First-principles data

Calculations on a Ga atom (bonded to 3 O and 1 H; to 4 O without the defect; 1.80 Å from the defect) at an O vacancy holding one H (charge +1; as H on metal; the missing O was bonded to 2 Ga and 1 Zn; nearest metals Ga at 1.8 Å, Ga at 1.9 Å, Zn at 2.6 Å, Zn at 3.0 Å and Zn at 3.2 Å) in low-density a-InGaZnO4 model with ρ = 5.24 g·cm⁻³ with LAK on r²SCAN geometries (remark: such values missed their lab check; a learned potential made the glass) yield a ⁷¹Ga quadrupolar coupling constant C_Q of 34.2 MHz.